Computed values

According to DFT-PBEsol, uranium trisilicide [Pm-3m] (+1.5% biaxial strain in the (001) plane, other dimensions held) has a lowest optical phonon at the zone centre (negative if imaginary) of 175.6 cm⁻¹.

According to SevenNet-0 (machine-learned potential), Nb4FeIr3 [I4/mmm] has a lowest optical phonon at the zone centre (negative if imaginary) of -43.08 cm⁻¹.

At the DFT-PBEsol level, Hf5C4N [R-3m] shows a lowest optical phonon at the zone centre (negative if imaginary) of 78.20 cm⁻¹.

According to hybrid DFT (HSE06), CaYCu2Sn2 [P-3m1] has a lowest optical phonon at the zone centre (negative if imaginary) of -43.73 cm⁻¹.

At the DFT-PBEsol level, CuCNO [P63mc] shows a lowest optical phonon at the zone centre (negative if imaginary) of -86.02 cm⁻¹, a mean electronic relative permittivity of 4.267, an onset of strong absorption (10 per μm) of 3.048 eV, a reflectance at 589 nm of 16.51 %, a refractive index at 589 nm of 2.369 and an extinction coefficient at 589 nm of 0.017.

According to DFT-PBEsol, LaCoIr [Imma] (at 20 GPa) has a lowest optical phonon at the zone centre (negative if imaginary) of 67.40 cm⁻¹.

At the DFT (r2SCAN) level, Pt2GaSn [Fdd2] shows a lowest optical phonon at the zone centre (negative if imaginary) of 48.25 cm⁻¹.

At the PET-OMat-S (machine-learned potential) level, CoPd3Ge2Si2 [P4mm] shows a lowest optical phonon at the zone centre (negative if imaginary) of 74.74 cm⁻¹.

According to DFT-PBEsol, Au3NbSeTe3 [R3m] has a lowest optical phonon at the zone centre (negative if imaginary) of 37.00 cm⁻¹.

At the DFT (r2SCAN) level, ordered LaRh2Ga0.5Al1.5 [P-4m2] shows a lowest optical phonon at the zone centre (negative if imaginary) of 51.54 cm⁻¹.

At the DFT-PBEsol level, MgIn2GeN4 [I-42m] shows a lowest optical phonon at the zone centre (negative if imaginary) of 138.1 cm⁻¹.

According to PET-OMat-S (machine-learned potential), Mn5Pt4Au [P4/mmm] (remark: not the ground state) has a lowest optical phonon at the zone centre (negative if imaginary) of 42.00 cm⁻¹.

According to DFT-PBEsol, ordered Zn0.4Hg0.6Te [I-4m2] has a lowest optical phonon at the zone centre (negative if imaginary) of 14.19 cm⁻¹.

At the SevenNet-l3i5 (machine-learned potential) level, IrAu7 [Fm-3m] shows a lowest optical phonon at the zone centre (negative if imaginary) of 51.76 cm⁻¹.

According to rVV10, C40H60N2O6 [P-1] (at 4 GPa) has a lowest optical phonon at the zone centre (negative if imaginary) of 59.52 cm⁻¹.

According to SevenNet-l3i5 (machine-learned potential), MgLu2HfO6 [R3] has a lowest optical phonon at the zone centre (negative if imaginary) of 111.1 cm⁻¹.

At the DFT-PBEsol level, RuFe2AlC [P4/mmm] shows a lowest optical phonon at the zone centre (negative if imaginary) of 113.3 cm⁻¹.

At the DFT-PBEsol level, Ca2CoOsO6 [I4/m] shows a lowest optical phonon at the zone centre (negative if imaginary) of -121.0 cm⁻¹.

According to MACE-MPA-0 (machine-learned potential), In6GaAs7 [R3] has a lowest optical phonon at the zone centre (negative if imaginary) of 56.34 cm⁻¹.

At the MACE-MPA-0 (machine-learned potential) level, Al2GeS [I-42d] shows a lowest optical phonon at the zone centre (negative if imaginary) of 89.27 cm⁻¹.

According to DFT-PBEsol, Ir2PtAl3 [P4/mmm] has a lowest optical phonon at the zone centre (negative if imaginary) of 56.57 cm⁻¹.

According to PET-OMat-S (machine-learned potential), V5Fe [Cmmm] has a lowest optical phonon at the zone centre (negative if imaginary) of 142.3 cm⁻¹.

According to hybrid DFT (HSE06), PtAl4Pb [P4/mmm] has a lowest optical phonon at the zone centre (negative if imaginary) of 59.99 cm⁻¹.

At the DFT-PBEsol level, GaB2NP2 [P3m1] shows a lowest optical phonon at the zone centre (negative if imaginary) of 139.8 cm⁻¹.

According to DFT-PBEsol, TlLaIn2Cl6 [R3] has a lowest optical phonon at the zone centre (negative if imaginary) of 38.54 cm⁻¹.

At the DFT-PBEsol level, Eu3Sn2Se2Te3 [C2/m] shows a lowest optical phonon at the zone centre (negative if imaginary) of 46.26 cm⁻¹.

According to SOGGA, V2Al [I4/mmm] has a lowest optical phonon at the zone centre (negative if imaginary) of 275.9 cm⁻¹.

According to PET-MAD-S 1.6 (machine-learned potential), Zn3Cd3Se5Te [C2/m] has a lowest optical phonon at the zone centre (negative if imaginary) of -95.45 cm⁻¹.

At the PET-OMat-S (machine-learned potential) level, YRu2AsP [I4mm] shows a lowest optical phonon at the zone centre (negative if imaginary) of 105.9 cm⁻¹.

At the MACE-MPA-0 (machine-learned potential) level, Mg3Zn4S5Se2 [R3m] shows a lowest optical phonon at the zone centre (negative if imaginary) of 29.09 cm⁻¹.

At the SevenNet-l3i5 (machine-learned potential) level, Sc2SbO2 [I4/mmm] shows a lowest optical phonon at the zone centre (negative if imaginary) of -52.89 cm⁻¹.

According to MACE-MPA-0 (machine-learned potential), Sc6TiV3Ag2 [I4mm] (remark: not the ground state) has a lowest optical phonon at the zone centre (negative if imaginary) of -67.80 cm⁻¹.